{"formula": "SiO2/4H-SiC (polar faces)", "case": "O atom (bonded to 2 Si at 1.61 Å with an angle of 160°; 3.1 Å from the defect's centre; 4.1 Å into the amorphous SiO2 from the interface at the Si face (0001) of 4H-SiC) at a C dangling bond (backed by three Si, a C adatom over a second-layer C) with added F (charge 0; 1.1 Å into the amorphous SiO2 from the interface at the Si face (0001) of 4H-SiC) in a stack", "xc": "r2SCAN ΔSCF on HSE06 geometries", "remark": "atoms' shifts narrowly missed their lab check; one small model of the interface", "O 1s chemical shift from the average binding energy in the bulk-like region of the amorphous SiO2 in the absence of the defect [eV]": -0.36}
{"formula": "tetragonal (P4mm) KNbO3(001) sandwiched between short-circuited Rh(001) electrodes", "case": "17 cation planes thick, ending in NbO2, fcc Rh strained to fit the film, abrupt single-domain model", "xc": "TASK on r2SCAN+rVV10 geometries", "remark": "not checked against measurements; sensitive to the k-mesh; carriers spilled into the film in r2SCAN+rVV10, so barriers and fields reflect a pinned band edge, not the interface", "out-of-plane electric field E_film (negative if opposed to the polarization P) [MV/cm]": -2.4}
{"formula": "a-SiO2 with 4.1 OH/nm²", "case": "etch step (*O)3Si(OH) + H2O(g) + H2O(g) → (*O)2Si(OH)2 + *OH + H2O(g) (H2O breaking the Si-O back bond, with a second H2O as the proton's relay), Si site, starting Si-O bonds (Å): 1.59, 1.61, 1.64, 1.65, cell 1.45 nm²", "xc": "transition-state theory on RPBE//r2SCAN+rVV10", "remark": "r2SCAN+rVV10 missed its lab check on barriers; a higher saddle may lie on the way; one patch of a glass that a learned potential made; one site of one small amorphous model; the surface is metastable, as it has a lower form", "log10(k/s⁻¹) from the adsorbed state at 25 °C": -17.2, "log10(k/s⁻¹) from the adsorbed state at 250 °C": -5.0, "log10(k/s⁻¹) from the adsorbed state at 600 °C": 1.4}
{"formula": "initially bare Pt(111), after adsorbing 5.0 I per nm²", "case": "reaction HI(g) → I(surface) + 1/2 H2(g), 0.80 nm² cell", "xc": "r2SCAN+rVV10", "remark": "this method missed its lab check; r2SCAN+rVV10's magnetism here may be an artefact", "mean energy change of the reaction on going from zero to this coverage [eV]": -1.83}
{"formula": "ZrO2:(Sc,F) in the polar Pca2₁ phase, 12.5% cation-site Sc and 6.25% anion-site F", "case": "zero stress, one Zr28Sc4O60F4 SQS supercell, best unconstrained minimum-energy path found for switching 32 f.u.", "xc": "DFT (PBEsol)", "remark": "not checked against measurements", "polarization reversal barrier [meV per formula unit]": 44.4}
{"formula": "Os2Al3", "sg": "#139", "case": "Al_Os-V_Os pair", "xc": "DFT (PBEsol)", "remark": "the same calculation in r2SCAN missed its lab check on diffusion in compounds; uses lower magnetic states in which it wasn't relaxed", "effective E_f of the defect in stoichiometric material at 300 °C [eV]": 2.91}
{"formula": "aqueous cleavage of the Ga-O bond of Ga(OH)2(H2O)-OZn(OH)(H2O)2 (a cluster model of an oxide of In, Ga, Zn or Sn, such as IGZO or ITO) by HF with H3O⁺", "case": "via initial addition of the incoming ligand to the metal, 1 M etchant as a preformed complex, 3 added explicit waters", "xc": "r2SCAN-D4/SMD//B3LYP-D4", "remark": "this method missed its lab check; includes the metal's uptake of water; the metal may hold too few waters; forms with a further bridge, which can be much lower, were left out", "free energy of the pre-reaction complex with respect to the isolated reactants at 25 °C [kJ/mol]": -70.9, "free energy of the Ga–F bond-forming transition state TS1 relative to the isolated reactants at 25 °C [kJ/mol]": -40.7, "intermediate free energy referenced to the free reactants (bond not yet broken, entering group other than water bonded to the metal, 25 °C) [kJ/mol]": -94.0, "ΔG(TS2, Ga–O cleavage + H transfer) vs. separated reactants at 25 °C [kJ/mol]": -35.3, "Gibbs free energy of the product complex relative to the separated reactants at 25 °C [kJ/mol]": -79.2}
{"formula": "bare Mo(110) slab", "case": "reaction Hthd → thd* + H* (by O-H scission; Hthd = 2,2,6,6-tetramethyl-3,5-heptanedione (enol)), A = 1.54 nm² per cell", "xc": "r2SCAN+rVV10", "remark": "not checked against measurements", "reaction energy to the adsorbed products, relative to the separated reactants [eV]": -4.59}